Simulation summary

The point defect Pt_Rh (site 1 of 3) in Sc₂Ir₃Rh₃B₄ (P2/m) (1 in 6) was studied in r2SCAN+SOC (remark: doubtful: it includes the strain energy of another functional's geometry), where its energy of substitution equals 0.21 eV.

The point defect Sn_Ga (site 4 of 4) in Ga₄Al₂P₃Sb₃ (P3m1) (1 in 12) was studied in r2SCAN+D3(BJ) (remark: doubtful), where its energy of substitution equals 1.02 eV.

In substituting for Cd (site 2 of 2) in Cd3Hg2Se5 (Cm) (1 in 9) was studied in AM05 (remark: doubtful: it includes the strain energy of another functional's geometry), where its energy of substitution equals 0.36 eV.

Within r2SCAN meta-GGA, the point defect Bi_Se (site 1 of 2) in Pb₇S₂Se₃Te₂ (P-1) (1 in 6) is found to have an energy of substitution of 2.24 eV.